At the DFT-HSE06 level, an O vacancy near the interface of monoclinic HfO2(001) on amorphous SiO2 (site 2.6 Å inside monoclinic HfO2, counted from interface 2, coordinated to 4 Hf) (remark: one site in one model; this method missed its lab check) shows an unrelaxed (vertical) level for charge +2→+1, measured up from the VBM of monoclinic HfO2 of 5.24 eV, a relaxation energy after the vertical transition from charge +2 to +1 of 1.41 eV, an unrelaxed (vertical) level for charge +1→+2, measured up from the VBM of monoclinic HfO2 of 2.37 eV, a relaxation energy after the vertical transition from charge +1 to +2 of 1.46 eV and a mass-weighted displacement ΔQ between charge states +2 and +1 of 4.8 amu^½ Å.